DFT results

[HSE06 ΔSCF on r2SCAN+rVV10 geometries] hydroxylated monoclinic HfO2(-111), with 2.3 terminal OH and 2.3 bridging OH per nm², O atom (in C9H24HfN3O3; bonded to H and O; donating an H bond to O) of the adsorbed product of the step O-Hf(NEtMe)3* + O3 → O-Hf(NEtMe)2(NMeCHMe-OOOH)* (earlier: Hf(NEtMe)4 binds at O-H and loses NEtMe as HNEtMe), coverage 0.76 per nm² (remark: not checked against measurements; the product may have lower forms; less sure, as electrons probably drifted into a level that the hole pulls down): core-level O 1s binding-energy shift (relative to O bonded to O in gaseous O3) = -2.43 eV
[DFT (LDA)] As-doped wurtzite Al0.75Sc0.25N (2.08% anion substitution), σ = 0, single SQS configuration, Al36Sc12N47As: static permittivity perpendicular to c (at fixed strain) = 9.70, static permittivity along c (at fixed strain) = 13.12